Simulation summary

PET-MAD-S 1.6 (machine-learned potential) run on CsBr (P63/mmc) finished: volume = 48.3 Å³ per atom
DFT-r2SCAN run on Ti2WAu (Ama2) finished: density = 12.23 g/cm3, mean nearest-neighbor separation = 2.583 angstrom, cell parameter a = 5.029 angstrom, length of lattice vector b = 7.246 angstrom, c = 7.102 angstrom, average distance from the W site to its 14 nearest neighbors = 2.936 angstrom
DFT-r2SCAN run on CePdP (P63/mmc) finished: total magnetic moment per atom = 0.34 μ_B/atom
DFT-r2SCAN run on YPd3P (I4mm) finished: volume = 17.3 Å³ per atom
HSE12 run on PdNi2Sn4 (R-3m) finished: theoretical bandgap energy = 0.00 eV
DFT-PBEsol run on AlRh2Si (P4/mmm) finished: density of states within about 0.2 eV of the Fermi energy = 0.336 states/eV per atom, mean Fermi speed = 5.745 10⁵ m/s, arithmetic mean of the Voigt and Reuss shear moduli = 83.30 GPa, Young's modulus E in the Hill approximation = 221.6 GPa, stiffness matrix element C11 = 401.1 GPa, stiffness matrix element C12 = 99.72 GPa
rVV10 run on CaAuB (P-6m2), with the lattice vectors of CaIrB finished: density of states within about 0.2 eV of the Fermi energy = 0.604 states/eV per atom
DFT-PBEsol run on Ga3B2As4Sb (R3m) finished: incompressibility = 83 GPa
DD-r2SCANH+SOC run on CsRb2MgBr5 (Immm), -0.75% biaxial strain in the (100) plane finished: theoretical smallest valence-to-conduction band gap at the same k-point = 6.811 eV
DFT-PBEsol run on Ti2N (Pnnm), on the lattice of Zr2N finished: EPC constant λ = 0.660, electronic mean free path ℓ at 300 K = 1.947 nm
DFT-r2SCAN run on ordered ZnGe0.5Si0.5SbAs (C2) finished: volume = 24.9 Å³ per atom
SCAN0 run on NaLiMgSe2 (I-4m2) finished: theoretical bandgap energy = 3.87 eV